Calculations on the gas-phase oxidative addition RuH2(PF3)3 + Si2H6 → RuH2(SiH3)2(PF3)3 with ωB97X-D3(BJ) (remark: an atom bridges the metal and another atom in the product; the path may end in a higher isomer of the product) yield a net atomic charge of Ru in the product from Hirshfeld population analysis of -0.01 e.
Calculations on the gas-phase oxidative addition Ru(cymene) + H2S → RuH(cymene)(SH) (cymene: p-cymene) with ωB97X-D3(BJ) yield a net atomic charge of Ru in the product from Hirshfeld population analysis of 0.26 e.
Calculations on the gas-phase oxidative addition Ru(C2H5)Cp(CO) + HF → RuH(C2H5)CpF(CO) with ωB97X-D3(BJ) (remark: a species has a lower, rearranged form; the path may end in a higher isomer of the product) yield a net atomic charge of Ru in the product from Hirshfeld population analysis of 0.42 e.